First-principles data

Calculations on Ga substituting for Mn in AgMnSe2 (R3m) (1 in 7) with DFT-r2SCAN (remark: not the ground state) yield a density of states N(E) averaged over approximately E_F ± 0.4 eV of 0.322 states/eV per atom, an electron spin polarization in an energy window around E_F of 96.70 %, a total spin magnetic moment of the cell of 24 μ_B and a largest single-site spin moment (m_max) of 4.103 μ_B.
Calculations on Hg substituting for Al (site 1 of 3) in WAl5 (P6322) (1 in 30) with DFT-r2SCAN yield a lattice constant a of 4.899 Å, a c lattice constant of 8.845 Å, a mean dopant-site bond length (CN = 12) of 2.831 Å and a volume change per atom of 1.369 %.
Calculations on S substituting for P (next to 3 Ga and 1 In) in In4Ga4P3As5 (P3m1) (1 in 9) with DFT-r2SCAN (remark: doubtful) yield a total spin magnetic moment of the cell of 0.250 μ_B and a largest single-site spin moment (m_max) of 0.018 μ_B.
With DFT (LDA), we obtain for Sn at the S position in CdI2-type SiS2 (site fraction 1/48) (remark: doubtful: it includes the strain energy of another functional's geometry) a substitution energy of 3.48 eV.
Calculations on a (001)-oriented surface of NiIr (I4_1/amd) (7.5 Å thick layer) with DFT-PBEsol yield a specific surface energy of 3.29 J/m².
With DFT-r2SCAN, we obtain for Ga2V2Nb (P4/mbm) a density of states N(E) averaged over approximately E_F ± 0.4 eV of 0.552 states/eV per atom.
Calculations on CdHg5O6 (P-1) with rev-vdW-DF2 yield an E_f of -0.51 eV atom⁻¹.
With DFT-HSE06, we obtain for a (110)-oriented surface of Rh2IrTi3 (P4/mmm) (8.2 Å thick layer) a density of states N(E) averaged over approximately E_F ± 0.2 eV of 0.480 states/eV per atom.